## amorphous SiO2 with 2.1 OSiMe3 and 2.1 OH per nm², etch step (*O)3Si(OH) + HF(g) + NH3(g) → (*O)3SiF + H2O(g) + NH3(g) (HF replacing OH, with NH3 as the proton's relay), at the Si that starts bonded to O at 1.60, O at 1.61, O at 1.62 and O at 1.65 Å, whose 1.62 Å bond breaks, 1.45 nm² cell
HSE06-D3(BJ)//r2SCAN+rVV10 with a ωB97M-V cluster correction results
remark: not checked against measurements; a proton is already shared or passed in the adsorbed state; one patch of a glass that a learned potential made; one site of one small amorphous model
simultaneous adsorption energy of both reactant molecules (below zero when bound): -1.31 eV

## HfO2 (hafnium(IV) oxide), O PKA, baddeleyite, monoclinic angle β = 99°, a < b < c, 4 Hf nearest neighbours, 192-atom box at 0 K, PKA kicked along [1 0.58 -0.25], 31° off the direction to a bonded neighbour, path passing 1.0 Å from the O atom 2.8 Å in front
r2SCAN molecular dynamics results
remark: this method missed its lab check in oxides; from the kinematics of one head-on collision with a free atom
lowest Xe ion impact energy that can deliver the threshold recoil for any residual damage: 88.3 eV
threshold electron energy for any lasting knock-on damage: 207 keV